Computed values

Crystal & Symmetry & Case & Functional & Calculated bandgap energy [eV] & experiment \\
\hline
La$_{5}$NS$_{4}$ & R$\bar{3}$m & (010) slab, 7.9 Å thick & HSE & 0.00 & - \\
Ag2ClI & I-42d & - & r²SCAN & 1.70 & - \\
GeO$_{2}$ & C2/c & - & HSE & 5.15 & GeO2 (amorphous): optical gap 5.6 eV (absorption edge, fused glass) \\
Cd$_{2}$S$_{3}$Zn & Pmn2$_{1}$ & - & HSE & 2.31 & - \\